## sodium sulfate-V, substitutional N on the O site, sublattice concentration 1/16
DFT (PBEsol) results
ΔE<sub>sub</sub>: 5.00 eV

## cubic Pb<sub>8</sub>C<sub>6</sub>SnGe (F-43m)
DFT (PBE) results
V/N: 23.4 Å³ per atom